DFT results

Calculations on the silver zinc gallium selenide AgZn2GaSe4 (#121) with r²SCAN yield a wavenumber of the most intense infrared band of 204 cm⁻¹, an infrared intensity IIR of the strongest IR-active phonon of 515 km/mol, a combined IR intensity of all vibrational modes of 1370 km/mol and a highest longitudinal-optic (LO) polar mode frequency of 268 cm⁻¹. With r²SCAN+U and PBEsol+U, we obtain for V5S8 (C2/m) a wavenumber of the most intense infrared band of 292 cm⁻¹, an infrared intensity IIR of the strongest IR-active phonon of 900 km/mol, a combined IR intensity of all vibrational modes of 3786 km/mol and a highest longitudinal-optic (LO) polar mode frequency of 420 cm⁻¹. Calculations on Zn2SnSiN4 (#31) with r²SCAN yield a wavenumber of the most intense infrared band of 766 cm⁻¹, an infrared intensity IIR of the strongest IR-active phonon of 1318 km/mol, a combined IR intensity of all vibrational modes of 7536 km/mol and a highest longitudinal-optic (LO) polar mode frequency of 893 cm⁻¹. Calculations on fergusonite-type EuTaO4 with r²SCAN and HSE06 yield a wavenumber of the most intense infrared band of 525 cm⁻¹, an infrared intensity IIR of the strongest IR-active phonon of 1485 km/mol, a combined IR intensity of all vibrational modes of 6560 km/mol and a highest longitudinal-optic (LO) polar mode frequency of 831 cm⁻¹. Calculations on BiNbO4 (P-1) with r²SCAN yield a wavenumber of the most intense infrared band of 470 cm⁻¹, an infrared intensity IIR of the strongest IR-active phonon of 1000 km/mol, a combined IR intensity of all vibrational modes of 10260 km/mol and a highest longitudinal-optic (LO) polar mode frequency of 872 cm⁻¹. Calculations on the rubidium iron sulfide RbFe2S3 (#63) with r²SCAN and HSE06 yield a wavenumber of the most intense infrared band of 326 cm⁻¹, an infrared intensity IIR of the strongest IR-active phonon of 506 km/mol, a combined IR intensity of all vibrational modes of 921 km/mol and a highest longitudinal-optic (LO) polar mode frequency of 415 cm⁻¹. With r²SCAN, we obtain for Ruddlesden–Popper NaPrTiO4 a wavenumber of the most intense infrared band of 326 cm⁻¹, an infrared intensity IIR of the strongest IR-active phonon of 2568 km/mol, a combined IR intensity of all vibrational modes of 7291 km/mol and a highest longitudinal-optic (LO) polar mode frequency of 916 cm⁻¹. With r²SCAN, we obtain for the magnesium niobium oxide Mg2Nb2O7 (#12) a wavenumber of the most intense infrared band of 739 cm⁻¹, an infrared intensity IIR of the strongest IR-active phonon of 2491 km/mol, a combined IR intensity of all vibrational modes of 11509 km/mol and a highest longitudinal-optic (LO) polar mode frequency of 1011 cm⁻¹. Calculations on the magnesium aluminum chromium sulfide MgAlCrS4 (#74) with r²SCAN and PBEsol+U yield a wavenumber of the most intense infrared band of 335 cm⁻¹, an infrared intensity IIR of the strongest IR-active phonon of 621 km/mol, a combined IR intensity of all vibrational modes of 3261 km/mol and a highest longitudinal-optic (LO) polar mode frequency of 438 cm⁻¹. Calculations on InGaSeS (#164) with r²SCAN+rVV10 and r²SCAN yield a wavenumber of the most intense infrared band of 262 cm⁻¹, an infrared intensity IIR of the strongest IR-active phonon of 470 km/mol, a combined IR intensity of all vibrational modes of 783 km/mol and a highest longitudinal-optic (LO) polar mode frequency of 302 cm⁻¹. With r²SCAN+rVV10 and r²SCAN, we obtain for Ba4TeSe3 (#47) a wavenumber of the most intense infrared band of 98 cm⁻¹, an infrared intensity IIR of the strongest IR-active phonon of 354 km/mol, a combined IR intensity of all vibrational modes of 1419 km/mol and a highest longitudinal-optic (LO) polar mode frequency of 169 cm⁻¹. With r²SCAN, we obtain for SrDy2S4 (Pnma) a wavenumber of the most intense infrared band of 186 cm⁻¹, an infrared intensity IIR of the strongest IR-active phonon of 1174 km/mol, a combined IR intensity of all vibrational modes of 3279 km/mol and a highest longitudinal-optic (LO) polar mode frequency of 352 cm⁻¹. Calculations on BiRuF6 (R-3) with r²SCAN and HSE06 yield a wavenumber of the most intense infrared band of 437 cm⁻¹, an infrared intensity IIR of the strongest IR-active phonon of 1373 km/mol, a combined IR intensity of all vibrational modes of 3401 km/mol and a highest longitudinal-optic (LO) polar mode frequency of 584 cm⁻¹. With r²SCAN+U, we obtain for BiCoSeO6 (#163) a wavenumber of the most intense infrared band of 502 cm⁻¹, an infrared intensity IIR of the strongest IR-active phonon of 3189 km/mol, a combined IR intensity of all vibrational modes of 7666 km/mol and a highest longitudinal-optic (LO) polar mode frequency of 716 cm⁻¹. Calculations on the barium bismuth oxide Ba8Bi4O17 (#1) with r²SCAN yield a wavenumber of the most intense infrared band of 250 cm⁻¹, an infrared intensity IIR of the strongest IR-active phonon of 1776 km/mol, a combined IR intensity of all vibrational modes of 23013 km/mol and a highest longitudinal-optic (LO) polar mode frequency of 621 cm⁻¹. With r²SCAN, we obtain for the strontium aluminum sulfide SrAl2S4 (#70) a wavenumber of the most intense infrared band of 457 cm⁻¹, an infrared intensity IIR of the strongest IR-active phonon of 754 km/mol, a combined IR intensity of all vibrational modes of 2931 km/mol and a highest longitudinal-optic (LO) polar mode frequency of 526 cm⁻¹.